[evGW@r2SCAN] Cs2CdNiF6 (Fm-3m) (remark: not the ground state): calculated maximum gap around the Fermi energy = 7.128 eV, calculated energy gap between occupied and unoccupied states = 7.128 eV
[HSE06] monoclinic V2AgScO7 (No. 5), Mo replacing vanadium (Mo_{V}), 1 in 6: calculated maximum gap around the Fermi energy = 1.896 eV, calculated energy gap between occupied and unoccupied states = 1.556 eV, cell spin magnetic moment = 1 μB, largest local spin magnetic moment μ_spin = 0.489 μB
[r2SCAN+rVV10] tetragonal HgRb2O2 (No. 139), Li replacing Hg (Li_{Hg}), 1 in 9: calculated maximum gap around the Fermi energy = 2.322 eV, calculated energy gap between occupied and unoccupied states = 0.000 eV
[r²SCAN] Na2BeS2 (C2/c), O substituting for S, 1 in 12: calculated maximum gap around the Fermi energy = 3.845 eV, calculated energy gap between occupied and unoccupied states = 3.845 eV
[HSE06] trigonal K2PdF6 (potassium hexafluoropalladate(IV)) (No. 164), neutral F-site vacancy (V_{F}), 27-atom cell: calculated maximum gap around the Fermi energy = 3.316 eV, calculated energy gap between occupied and unoccupied states = 3.316 eV, cell spin magnetic moment = 1 μB, largest local spin magnetic moment μ_spin = 0.580 μB
[rSCAN] orthorhombic Cd4STe3 (No. 31), As replacing Te (As_{Te}) (site 2 of 2), 16.7% As: calculated maximum gap around the Fermi energy = 0.973 eV, calculated energy gap between occupied and unoccupied states = 0.000 eV
[HSE06] Zn3SSeTe (Imm2), Cl substituting for Se, 1 in 5: calculated maximum gap around the Fermi energy = 1.937 eV, calculated energy gap between occupied and unoccupied states = 0.000 eV
[HSE06] tetragonal Cu2BaO2 (No. 141), Hf replacing Cu (Hf_{Cu}), 1 in 12 (remark: doubtful): calculated maximum gap around the Fermi energy = 1.137 eV, cell spin magnetic moment = 0.000 μB, largest local spin magnetic moment μ_spin = 0.065 μB